Calculated properties

V6Mo2Mn (010) in No. 12 (8.5 Å thick) was studied in PBEsol, where its electronic DOS in a window of about ±0.2 eV centered on the Fermi energy equals 1.083 states/eV per atom.
Within HSE06, a neutral O interstitial in Ni5Ga6 in C2/m (33-atom cell, Ni-rich) (remark: doubtful: it includes the strain energy of another functional's geometry) is found to have an E_f of 0.74 eV.
Within PBEsol, the F_{i}^× defect in Ga3AlSb4 in No. 115 (32-atom supercell, elemental reference states) (remark: doubtful) is found to have an E_f of -2.34 eV.
Within PET-MAD-S 1.6+D3(BJ) (machine-learned potential), the Sc_{Zr} defect in Mg2ZrTiN4 in No. 10 (1/4 substitution) is found to have a ΔE_sub of 0.31 eV.